{"formula": "alumina", "sg": "Pbcn", "xc": "r²SCAN with independent particles and HSE06's gap, at 589 nm", "birefringence at 589 nm, if that lies below the direct gap": 0.003, "refractive index at 589 nm, if that lies below the direct gap": 1.75}
{"formula": "UMn intermetallic", "sg": "Fd-3m", "case": "(211) face", "xc": "r2SCAN", "surface energy [J/m2]": 2.11}
{"formula": "strontium copper manganese oxide Sr3CuMnO6", "sg": "C2/c", "xc": "Boltzmann equation in r²SCAN+U", "remark": "without scattering by spins", "ratio of the best direction's lattice thermal conductivity to the worst's at 300 K by the Boltzmann equation in r2SCAN+U": 1.62, "lattice thermal conductivity in its worst direction at 300 K by the Boltzmann equation in r2SCAN+U [W/(m K)]": 3.91, "mean lattice thermal conductivity at 300 K by the Boltzmann equation in r2SCAN+U [W/(m K)]": 5.08, "mean lattice thermal conductivity in r2SCAN+U at 300 K in grains of 50 nm [W/(m K)]": 2.9}
{"formula": "B2 TaW", "xc": "r2SCAN", "bulk modulus [GPa]": 257}